{"compound": "Si–Si scission by NH2O⁻(aq) at SiH(OH)-Si in a Si(100) cluster model (edge site, H-terminated Si10 cage)", "system": "3 extra explicit H2O, [etchant] = 1 M, associative pathway", "method": "ωB97M-V/C-PCM//B3LYP-D4", "remark": "this method missed its lab check", "ΔG(separated reactants → reactant complex) at 25 °C [kJ/mol]": -26.9, "G_rel of the Si–O bond-forming, H-transfer transition state TS1 (25 °C, zero at separated reactants) [kJ/mol]": 14.5, "free-energy difference at 25 °C (first intermediate, an adduct, minus separated reactants) [kJ/mol]": -18.7, "free energy of the second transition state (Si–Si bond breaking) with respect to the isolated reactants at 25 °C [kJ/mol]": -19.1, "G_rel of intermediate 2 after bond scission and attachment of a new group to the center (25 °C, reference: separated reactants) [kJ/mol]": -28.6, "TS3 free energy referenced to the free reactants (H transfer, 25 °C) [kJ/mol]": -7.6}
{"compound": "AlI3 adsorbate on the Al termination of Al3Ta(110) with an existing CH3O adlayer (8.6 CH3O nm⁻²)", "system": "slab area 1.4 × 10⁻¹⁴ cm² per cell", "method": "RPBE//rev-vdW-DF2", "remark": "the same calculation in rev-vdW-DF2 missed its lab check on clean surfaces; an adsorbed state may be short-lived; the layer has a lower arrangement that the search missed; it binds differently on the clean surface", "ΔΔE_ads vs. clean surface (positive = weaker binding) [eV]": 1.76}